Computed values

Sc2Ti3Mn3P4 [Pmm2]; PBEsol+DMFT; largest screened d-shell local moment in the paramagnetic phase 3.264 μB; highest instantaneous on-site magnetic moment of the d electrons 3.473 μB
Sr2Rh4CuSb3 [C222], Au substituting for Rh (site 1 of 3), 1 in 12; DFT-PBEsol; lattice constant a 6.188 Å; lattice parameter b 6.143 Å; c 10.85 Å; average bond length at the dopant site (4 nearest neighbors) 2.726 Å; change in average atomic volume 1.136 %